Calculated properties

tetragonal VKO2 [P4/mmm]
functional: MACE-MPA-0 (machine-learned potential)
average volume per atom: 13.1 A^3/atom

Ga3N2As [I-4m2], -4.5% biaxial strain in the (100) plane
functional: AM05
average volume per atom: 13.8 A^3/atom

trigonal CdPbSSe [P3m1]
functional: PBE+D3(BJ)
average volume per atom: 28.7 A^3/atom

trigonal Ga2In6Se5S3 [P3m1], +1.5% uniaxial deformation along [1-100]
functional: PBE+D3(BJ)
average volume per atom: 27.0 A^3/atom